Within r2SCAN+rVV10, Ba1 Cu2 Sb2 (space group I4/mmm, no. 139) is found to have a formation energy from the elements of -0.52 eV atom⁻¹. Within r2SCAN+rVV10, Br3 Li1 Mg3 S2 (space group P3m1, no. 156) (treated as non-magnetic) is found to have a theoretical minimum direct energy gap of 3.38 eV. Within r²SCAN, (H3O)Na3(SO4)2·H2O (space group P1) is found to have a total magnetic moment per atom of 0.00 μ_B/atom. Within spin-polarised G0W0@r2SCAN (with PBEsol+U's spin-orbit coupling added), F4 V1 (space group P21/c, no. 14) (start: r²SCAN) is found to have a r2SCAN+G0W0 band gap with SOC of 3.96 eV, an energy separation between spin-up and spin-down conduction band minima from single-shot GW on r2SCAN with SOC of 0.00 eV and an E(lowest empty d) − E_CBM (G₀W₀/r²SCAN + SOC) of 0.00 eV. C3O3N3Cl3 (space group Cmcm) was studied in r2SCAN+D4, where its density ρ equals 2.00 g/cm3 and its ΔE vs. competing phases equals 313 meV/atom. Within r2SCAN+D4, F2 I2 Ti1 (space group I4/mmm, no. 139) is found to have a formation energy from the elements of -2.25 eV atom⁻¹. ErMgF5 (space group Immm) was studied in r²SCAN, where its formation energy from the elements equals -4.19 eV atom⁻¹. Ag2 B1 La1 S4 (space group I-42m, no. 121) was studied in r²SCAN, where its cell volume per atom equals 19.4 Å^3/atom. Mo1 O6 Rb4 (space group P1, no. 1) was studied in r2SCAN+rVV10, where its total magnetic moment per atom equals 0.00 μ_B/atom. Within r²SCAN, Co5 Se6 (space group R-3, no. 148) is found to have a theoretical bandgap energy of 0.00 eV. Mo1 O8 V2 (space group P-3m1, no. 164) was studied in r2SCAN+rVV10, where its density ρ equals 3.69 g/cm3, its ΔE vs. competing phases equals 78 meV/atom and its cohesive energy equals 5.79 eV atom⁻¹. Bi1 In1 S3 (space group Pnma, no. 62) was studied in r²SCAN, where its bulk modulus K equals 36 GPa.